Calculated properties

[transition-state theory on rev-vdW-DF2//r2SCAN+rVV10 (no better than guessing on published processes)] bare C54-TiSi2(001) versus amorphous HfO2 with 6.7 OH per nm², initial uptake of tetrakis(dimethylamido)hafnium after the inhibitor bis(dimethylamino)dimethylsilane (100 Pa; a full layer wherever it stays), precursor at 10 Pa (remark: this method missed its lab check on sticking probabilities; first steps on ideal surfaces, not a film's selectivity; one patch of a glass that a learned potential made; the limits are for a further step that takes 1 s or no time; the slab has a lower form; this approach missed its lab check on selectivity; uptake on HfO2 is rough; uptake on TiSi2(001) may be too high): lower limit of log10 of the uptake rate on TiSi2(001) over that on HfO2 (150 °C) = -10.5, lower limit of log10 of the uptake rate on TiSi2(001) over that on HfO2 (250 °C) = 12.5, lower limit of log10 of the uptake rate on TiSi2(001) over that on HfO2 (350 °C) = 12.3, upper limit of log10 of the uptake rate on TiSi2(001) over that on HfO2 (150 °C) = -2.9, upper limit of log10 of the uptake rate on TiSi2(001) over that on HfO2 (250 °C) = 18.7, upper limit of log10 of the uptake rate on TiSi2(001) over that on HfO2 (350 °C) = 17.6